DFT results

Crystal	Symmetry	Method	E_form [eV per atom]
Sc6OsTe2	P-62m	r2SCAN+rVV10	-0.79
Pd₂Al	Fm-3m, cubic	GGA-PBEsol	-0.65
NF3	P-1	r2SCAN+rVV10	-0.57
Y3InN4	I4/mmm	r2SCAN meta-GGA	-1.43
BeSi₃B₂₁As₃	P1, triclinic	r2SCAN+rVV10	0.02
Sn₃As₄	P-43m, cubic	r2SCAN meta-GGA	-0.07
Gd2AsO2	Cmce	r2SCAN meta-GGA	-2.91
Os₃B	R-3c, rhombohedral	r2SCAN meta-GGA	0.38